DFT results

TmPd2Sb in Fm-3m was studied in PBE, where its formation energy equals -0.86 eV per atom.
Within r2SCAN, EuSiO3 in Cmc21 is found to have a formation energy of -3.14 eV per atom.
zinc titanium nitride in No. 186 was studied in HSE06, where its formation energy equals -0.91 eV per atom.
the barium cadmium bismuth telluride Ba2Cd2Bi2Te in No. 166 was studied in PBE, where its formation energy equals -0.83 eV per atom.